Calculated properties

We ran DFT-HSE06 on a N_{O}-Zn_{Sn} pair in cassiterite (SnO₂) (charge +2, spin 1/2, about C1 symmetry, nucleus: Sn with 6 O at 2.03 to 2.21 Å, 3.06 Å from the atom with the most spin) (remark: the isotropic part lacks core polarization) and found that its Fermi contact term of the ¹¹⁹Sn hyperfine interaction is -237 MHz and its anisotropic ¹¹⁹Sn hyperfine coupling constant b (A∥ = a + 2b) is -12.8 MHz.
We ran r2SCAN on HSE06 geometries on Cd on Ga's site next to Sn on Ga's site in wurtzite GaN (P63mc) (charge +1, spin 1/2, about Cs symmetry, nucleus: Sn with 4 N at 2.02 to 2.05 Å, part of the defect, 5.2 Å from the atom with the most spin) (remark: the isotropic part lacks core polarization) and found that its Fermi contact term of the ¹¹⁹Sn hyperfine interaction is 38.0 MHz and its anisotropic ¹¹⁹Sn hyperfine coupling constant b (A∥ = a + 2b) is -3.47 MHz.
When a Li_{Ga}-Sn_{Ga} pair in monoclinic Ga₂O₃ (charge +1, spin 1, on the Ga site with 4 O at a mean 1.84 Å and the Ga site with 6 O at a mean 2.00 Å, about Cs symmetry, nucleus: Sn with 6 O at 2.01 to 2.12 Å, part of the defect, 4.49 Å from the atom with the most spin) is calculated with DD-PBE0 on HSE06 geometries (remark: the isotropic part lacks core polarization), the Fermi contact term of the ¹¹⁹Sn hyperfine interaction is 3.90 MHz and the anisotropic ¹¹⁹Sn hyperfine coupling constant b (A∥ = a + 2b) is -0.18 MHz.